Calculated properties

compound  symmetry  system  method  Be vacancy migration barrier from a machine-learned potential [eV]
Mo2Be10C7  No. 166  ion: Be, by: vacancy, directions: 1  a learned potential (on structures that it relaxed and DFT didn't)  0.66
W2Be2C3  No. 194  ion: Be, by: vacancy  the learned potential PET-MAD (on structures that it relaxed and DFT didn't)  0.98